[HSE06] Mn15FeAl16 [No. 225]: average DOS within approximately ±0.4 eV of the Fermi level = 0.308 states/eV per atom, spin polarization near E_F = -30.36 %, max. atomic spin moment m_s = 3.577 μ_B
[PBEsol] ZrPd2Cu [No. 59]: average DOS within approximately ±0.2 eV of the Fermi level = 0.407 states/eV per atom, Voigt–Reuss–Hill shear modulus = 62.63 GPa, Hill-averaged Young's modulus = 168.1 GPa, polycrystalline Poisson's ratio ν (Hill average) = 0.342, aggregate compressional wave velocity V_P = 5.101 km/s, polycrystalline transverse sound velocity = 2.497 km/s
[PBEsol+DMFT] MnCo2Ge [No. 225]: largest persistent d-electron local moment in the paramagnet = 3.401 μ_B, max. instantaneous d moment = 3.580 μ_B
[HSE06] Sr2TeBr2 (11-20) [No. 164], 7.1 Å thick: theoretical minimum direct band gap = 3.072 eV
[r2SCAN] Co2Ni (001) [No. 141], 10.3 Å thick: net magnetization = 1.43 μB/atom
[PBEsol] PtNi2Si3 [R3m], Al substituting for Si (site 1 of 3), 1 in 12: energy of substitution = -0.42 eV
[PBEsol+DMFT] Ti2Cr2CN3 (11-20) [No. 166], 4.4 Å thick: largest persistent d-electron local moment in the paramagnet = 0.740 μ_B, max. instantaneous d moment = 2.047 μ_B, quasiparticle mass enhancement = 1.577
[HSE06] Ga3Al4P6As [No. 160], neutral Al vacancy (V_Al) (site 4 of 4), 42-atom supercell, elemental reference states (remark: doubtful: it includes the strain energy of another functional's geometry): E_form = 5.69 eV
[SOGGA] Ti2CoZn (110) [No. 123], 8.5 Å thick: workfunction = 4.20 eV
[PBEsol] Hf3Ru2Pd, slab model of the (101) surface, ~12 Å thick ({310} of the parent cubic lattice), outermost Ru replaced by Fe: mean nearest-neighbour distance = 2.664 angstrom, thickness between the outermost atoms = 10.69 angstrom, first-neighbor distance from a substitutional site to the film's host atoms = 2.466 angstrom
[r2SCAN] Ba2ScBiO6 [R-3], neutral Ba vacancy, 30-atom cell: max. atomic spin moment m_s = 0.247 μ_B
[PET-MAD-S 1.6 (machine-learned potential)] PtTe5 (100) [No. 65], 8.2 Å thick: surface formation energy = 0.60 J m⁻²
[HSE06] MgB2S4 [No. 87]: atomic volume = 17.5 A^3/atom
[HSE06] Rh2Pt7 [P-31m] (remark: doubtful: it includes the strain energy of another functional's geometry): enthalpy of formation = 0.01 eV atom⁻¹
[r2SCAN] CsTlCu2Cl4 (100) [No. 23], 7.4 Å thick: surface formation energy = 0.11 J m⁻²
[PBEsol] Ca2CuZn4Ge3 [No. 21], As replacing Ge (As_Ge) (4-fold site), on 1 of 9 sublattice sites: average DOS within approximately ±0.4 eV of the Fermi level = 0.262 states/eV per atom
[r2SCAN+D3(BJ)] Ga5Al3TeSe7 [P3m1], Sb substituting for Se (site 4 of 7), 14.3% Sb: length of lattice vector a = 3.781 angstrom, cell length c = 33.30 angstrom, mean dopant-site bond length (CN = 3) = 2.725 angstrom, ΔV/V (per-atom volumes) = 1.521 %
[HSE06] NaRhSe2 [No. 166]: electron effective mass m* = 0.29 m_0
[HSE06] InAl3As2Sb2 [No. 160]: theoretical widest band gap in the vicinity of the Fermi level = 1.085 eV, theoretical E_LUMO − E_HOMO = 1.085 eV
[r2SCAN] TaNb6Ru7 [P-1], Hf substituting for Nb (8-fold site), 1 in 12: length of lattice vector a = 4.402 angstrom, b = 5.456 angstrom, cell length c = 9.554 angstrom, mean dopant-site bond length (CN = 8) = 2.710 angstrom, ΔV/V (per-atom volumes) = 0.363 %
[r2SCAN] Sc4Rh2Ga [No. 166]: average DOS within approximately ±0.2 eV of the Fermi level = 0.522 states/eV per atom
[PBEsol] V8Mo3 [No. 12]: average DOS within approximately ±0.4 eV of the Fermi level = 1.185 states/eV per atom, Voigt–Reuss–Hill shear modulus = 48.84 GPa, Hill-averaged Young's modulus = 136.3 GPa, polycrystalline Poisson's ratio ν (Hill average) = 0.396, aggregate compressional wave velocity V_P = 6.045 km/s, polycrystalline transverse sound velocity = 2.510 km/s
[PBEsol] Ruddlesden-Popper Sr2TiO4, Cd replacing Ti (Cd_Ti), on 1 of 5 sublattice sites: M_tot per cell = 2 μ_B, max. atomic spin moment m_s = 0.292 μ_B
[HSE06] Cs4RhO4 [No. 12]: theoretical bandgap = 2.39 eV
[SG4] CaNb2O6 [No. 12]: directionally averaged hole effective mass (harmonic mean) = 1.474 m_0
[PBEsol] Ni4AgS8 (001) [No. 216], 9.6 Å thick: workfunction = 5.48 eV
[r2SCAN] MnPdAl2 [No. 123], neutral Al-on-Mn antisite defect (Al_Mn), 32-atom simulation cell: average DOS within approximately ±0.4 eV of the Fermi level = 0.360 states/eV per atom, spin polarization near E_F = -4.86 %, M_tot per cell = 20.37 μ_B, max. atomic spin moment m_s = 3.158 μ_B
[SCAN+rVV10] YMn6Ga2Sn4 [P6/mmm], Cd substituting for Sn (8-fold site), 1 in 12 (remark: doubtful: it includes the strain energy of another functional's geometry): energy of substitution = 0.91 eV
[rev-vdW-DF2] Li2TlAsS4 (100) [No. 121], 6.6 Å thick: EA = 4.14 eV
[r2SCAN] Mg2Pd3Zn4 [No. 12]: atomic volume = 14.8 A^3/atom
[optB88-vdW] BaAu4In6 [P-6m2], neutral H interstitial, 33-atom cell, from the pure elements (remark: doubtful: it includes the strain energy of another functional's geometry): E_form = 0.69 eV
[PBEsol] SrLaRu2Si2 [No. 99]: average DOS within approximately ±0.4 eV of the Fermi level = 0.635 states/eV per atom